Computed values

1. H interstitial close to the Ge(001)/GeO2 interface, d = 0.3 Å from interface 1 into a-GeO2, bonding: 1 O (q = +1), 1 Ge (q = -1): HISS (remark: one site in one model; one charge is only metastable; includes a wider rearrangement of the stack; the H stays a proton, with its electrons on the stack's own atoms; not converged with the cell's size; the same calculation in HSE06 missed its lab check) (+1/0) charge transition level above the Ge VBM 1.89 eV, (0/-1) charge transition level above the Ge VBM -0.37 eV
2. interstitial O near the interface of HfO2 on Ge(001), 1.1 Å into the Ge from interface 1, the upper (001) face of Ge against HfO2, bonded to 2 Ge at charge +2, bonded to 1 Ge + 1 Hf at charge -2: hybrid DFT (HSE06) (remark: one site in one model; includes a wider rearrangement of the stack; not converged with the cell's size; this method missed its lab check) (+2/0) charge transition level above the Ge VBM 0.39 eV, separation of the Ge conduction-band bottom from the +2/0 charge-state transition level, E_CBM − ε 0.28 eV, thermodynamic transition level ε(+2/0) relative to the valence band maximum of amorphous HfO2 2.26 eV, E_c − E(+2/0), amorphous HfO2 3.29 eV